Ga3NP2 (Imm2)
functional: HSE06
computed smallest direct gap: 1.224 eV

monoclinic CuTa<sub>5</sub> (C2/m, monoclinic)
functional: PET-OMat-S (machine-learned potential)
formation energy: 0.07 eV/atom

monoclinic Cu<sub>3</sub>Sn<sub>4</sub> (C2/m, monoclinic), +2.25% shear strain between [100] and [010]
functional: r²SCAN
density of states within about 0.2 eV of the Fermi level: 0.341 states/eV per atom
energy relative to the unstrained cell: 1.076 meV/atom
shear stress: 0.743 GPa

tetragonal Pd<sub>2</sub>SbSc (I4/mmm, tetragonal)
functional: r2SCAN+SOC
formation energy: -0.87 eV/atom